r2SCAN+rVV10 run on Y3Ge4(001) on cubic GeTe(100) finished: shortest distance across = 2.60 Å, interface dipole = -1.19 eV
r2SCAN+rVV10 run on P4/mmm MnGa(001) on P4/nmm PbClF(001) finished: shortest distance across = 2.60 Å
r2SCAN+rVV10 run on Ti2AlN(0001) on CuBSe2(110) finished: shortest distance across = 2.10 Å, interface dipole = 0.48 eV
r2SCAN+rVV10 run on BaBr2(001) on trigonal SiO2(10-10) finished: shortest distance across = 2.26 Å
r2SCAN+rVV10 run on NbC(100) on ThSiO4(110) finished: shortest distance across = 2.24 Å, interface dipole = -0.09 eV
r2SCAN+rVV10 run on Hf(0001) on Dy2O3(110) finished: shortest distance across = 2.03 Å, interface dipole = 3.10 eV
r2SCAN+rVV10 run on Pm-3m TbHg(110) on P21/c As2Se3(010) finished: shortest distance across = 2.74 Å, interface dipole = -0.90 eV
r2SCAN+rVV10 run on WP2(021) on Ge2As2Te5(0001) finished: shortest distance across = 2.63 Å, interface dipole = 0.56 eV
r2SCAN+rVV10 run on Sn(110) on Te(10-10) finished: shortest distance across = 2.93 Å, interface dipole = -0.05 eV
r2SCAN+rVV10 run on V(111) on SrZn2P2(0001) finished: shortest distance across = 2.50 Å, interface dipole = -0.21 eV
r2SCAN+rVV10 run on FePd(100) on BAs(110) finished: shortest distance across = 1.98 Å, interface dipole = -0.71 eV
r2SCAN+rVV10 run on P63mc MoN(11-20) on Pnna SnWO4(010) finished: shortest distance across = 2.05 Å, interface dipole = 0.60 eV